At the HSE06+D3 level, MgCd₂ZnTe₄ [I4̄, no. 82] shows a net magnetic moment μ of 0.00 μB/atom.
According to DFT (r2SCAN), Ba₂AsO₃N [Pnma, no. 62] has a net magnetic moment μ of 0.00 μB/atom.
According to DFT (r2SCAN), Ta₄₄MnB₉₀ [C2/m, no. 12] (remark: the magnetic order is undecided) has a net magnetic moment μ of 0.03 μB/atom.
At the r2SCAN+rVV10 level, BiNiSe [P2₁3, no. 198] shows a net magnetic moment μ of 0.00 μB/atom.
At the hybrid DFT (HSE06) level, Y16SiC7S8 [P-1] shows a net magnetic moment μ of 0.00 μB/atom.
At the DFT (r2SCAN) level, NaLi2AsO4 [Pmn21] shows a net magnetic moment μ of 0.00 μB/atom.
According to DFT (r2SCAN), Na2Rh12Sb7 [P-6] has a net magnetic moment μ of 0.00 μB/atom.
According to DFT (r2SCAN), Mn₂Al₅ [P6₃/mmc, no. 194] has a net magnetic moment μ of 0.00 μB/atom.
At the hybrid DFT (HSE06) level, orthorhombic SmAlO₃ (remark: 4f moments left out) shows a net magnetic moment μ of 0.00 μB/atom.
According to r2SCAN+U, TaMo₂O₈ [Cm, no. 8] has a net magnetic moment μ of 0.00 μB/atom.
According to DFT (r2SCAN), Ti₄TaGe₃ [I4/mcm, no. 140] has a net magnetic moment μ of 0.00 μB/atom.
At the r2SCAN+rVV10 level, Tb₄InSe₃ [I4/mmm, no. 139] (remark: 4f moments left out) shows a net magnetic moment μ of 0.00 μB/atom.
At the DFT (r2SCAN) level, La2InTe [P4/mmm] (remark: the magnetic order is undecided) shows a net magnetic moment μ of 0.00 μB/atom.
According to DFT (r2SCAN), AcNbO₄ [Cmc2₁, no. 36] has a net magnetic moment μ of 0.00 μB/atom.
At the r2SCAN+rVV10 level, La2Al2Ge3 [C2/m] shows a net magnetic moment μ of 0.00 μB/atom.
According to hybrid DFT (HSE06), La₂Ni₂O₅ [C2/c, no. 15] has a net magnetic moment μ of 0.00 μB/atom.
At the r2SCANh level, Be15SnTe8S8 [C2] shows a net magnetic moment μ of 0.00 μB/atom.
According to DFT (r2SCAN), Ta₄CoNi [I422, no. 97] has a net magnetic moment μ of 0.00 μB/atom.
At the hybrid DFT (HSE06) level, Ga₃O₃N [R3̄m, no. 166] shows a net magnetic moment μ of 0.00 μB/atom.
At the DFT (r2SCAN) level, Sr₂Ca₂N₃ [C2/m, no. 12] shows a net magnetic moment μ of 0.00 μB/atom.
At the hybrid DFT (HSE06) level, LiFeGeO4 [R3] (remark: the magnetic order is undecided) shows a net magnetic moment μ of 0.00 μB/atom.
According to r2SCANh, Ba₇PbNb₁₆O₄₈ [Fmm2, no. 42] has a net magnetic moment μ of 0.00 μB/atom.
At the r2SCAN+rVV10 level, In₃₁IrTe₁₆Se₃₂ [Cm, no. 8] shows a net magnetic moment μ of 0.00 μB/atom.
At the DFT (r2SCAN) level, Zr₄PdGa [P4/mcc, no. 124] (remark: the magnetic order is undecided) shows a net magnetic moment μ of 0.00 μB/atom.
According to hybrid DFT (HSE06), MgGa2SiN4 [Pmn21] has a net magnetic moment μ of 0.00 μB/atom.
According to DFT (r2SCAN), Ti6SnBi [Amm2] (remark: the magnetic order is undecided) has a net magnetic moment μ of 0.00 μB/atom.
According to hybrid DFT (HSE06), Na₂ZnO₂ [P2₁/c, no. 14] has a net magnetic moment μ of 0.00 μB/atom.
According to DFT (r2SCAN), Dy₄Cu₃Ga [R3̄m, no. 166] (remark: 4f moments left out) has a net magnetic moment μ of 0.00 μB/atom.
According to r2SCAN+rVV10, AlTe [P6₃/mmc, no. 194] has a net magnetic moment μ of 0.00 μB/atom.
According to r2SCAN+rVV10, Hg8Cd3MnTe12 [P1] has a net magnetic moment μ of 0.00 μB/atom.
According to DFT (r2SCAN), BaO [F4̄3m, no. 216] has a net magnetic moment μ of 0.00 μB/atom.
According to r2SCANh, Al₁₆Si₈Se₇S [I4̄, no. 82] has a net magnetic moment μ of 0.00 μB/atom.